At the r²SCAN level, a Zn atom (neighbours O at 1.97, 1.99, 2.02 and 2.09 Å; nearest metal Ga at 2.92 Å; 3.9 Å from the defect) at an O vacancy (charge +1; the missing O was bonded to 1 In, 1 Ga and 1 Zn; nearest metals Ga at 1.6 Å, Zn at 2.4 Å, In at 3.3 Å, Zn at 3.3 Å and Zn at 3.4 Å) in amorphous InGaZnO4 of low density (5.24 g/cm³) (remark: a learned potential made the glass; this form is never the stable one in HSE06) shows a s contribution to the local spin moment in the PAW sphere of 0.004 electrons, a p-electron spin moment of the atom within its PAW sphere of 0.000 electrons and a d contribution to the atomic spin moment inside the PAW sphere of 0.003 electrons.